Computed values

Calculations on Ag2HgSiSeTe3 in Cm with r2SCAN meta-GGA yield an electron effective mass of 0.11 m0.
With r2SCAN+D3(BJ)-ATM, we obtain for trigonal BeCd<sub>2</sub>Se<sub>3</sub> in P3m1 an electron effective mass of 0.14 m0.
With TASK, we obtain for tetragonal MgCd<sub>4</sub>Te<sub>5</sub> in I-4m2 an electron effective mass of 0.16 m0.
With DFT (PBEsol), we obtain for cubic SrHg<sub>3</sub>F<sub>8</sub> in Pm-3m an electron effective mass of 0.38 m0.
With r2SCAN+rVV10, we obtain for orthorhombic Zn<sub>2</sub>HfO<sub>4</sub> in Imma an electron effective mass of 0.32 m0.
Calculations on tetragonal Ag<sub>2</sub>CdTiTe<sub>4</sub> in I-42m with DFT (PBEsol) (remark: doubtful: the gap is so narrow that the bands may be inverted) yield an electron effective mass of 0.83 m0.
Calculations on Li4OBrI in I4mm with r2SCAN meta-GGA (remark: doubtful) yield an electron effective mass of 0.46 m0.
With r2SCAN+D3(BJ), we obtain for triclinic Bi<sub>2</sub>In<sub>2</sub>S<sub>5</sub>O in P1 an electron effective mass of 0.58 m0.
Calculations on orthorhombic Sb<sub>2</sub>OSe<sub>2</sub> in Cmc2<sub>1</sub> with r2SCAN+D3(BJ)-ATM yield an electron effective mass of 0.25 m0.
Calculations on orthorhombic K<sub>4</sub>PdPtH<sub>4</sub> in Cmmm with DFT (PBEsol) yield an electron effective mass of 0.32 m0.
Calculations on monoclinic Cs<sub>2</sub>MgZnSTe<sub>2</sub> in Cm with DFT-LDA (remark: doubtful) yield an electron effective mass of 0.23 m0.
With DFT (PBEsol), we obtain for orthorhombic Li<sub>2</sub>CdSiS<sub>2</sub>Te<sub>2</sub> in Fmm2 (remark: doubtful) an electron effective mass of 0.21 m0.
With vdW-DF2, we obtain for cubic BaSrSn in F-43m (remark: doubtful) an electron effective mass of 1.25 m0.
Calculations on monoclinic Ga<sub>2</sub>AlP<sub>2</sub>N in Cm with r2SCAN meta-GGA yield an electron effective mass of 0.16 m0.
With vdW-DF3-opt1, we obtain for rhombohedral SrMgS<sub>2</sub>O<sub>8</sub> in R-3 an electron effective mass of 0.49 m0.
Calculations on triclinic KSnAlF<sub>6</sub> in P1 with SG4 yield an electron effective mass of 0.75 m0.